{"formula": "Na4HgAs2", "sg": "I212121", "xc": "r²SCAN+rVV10", "mean atomic volume [Å^3/atom]": 22.9}
{"formula": "LaMn12B6", "sg": "R-3m", "xc": "DFT (LDA)", "formation energy [eV atom⁻¹]": -0.24}
{"formula": "ThPt", "sg": "Pnma", "xc": "DFT-PBE", "net magnetization [Bohr magnetons per atom]": 0.00}
{"formula": "CaFe2TeF4", "sg": "R-3m", "xc": "r²SCAN+U", "net magnetization [Bohr magnetons per atom]": 0.00}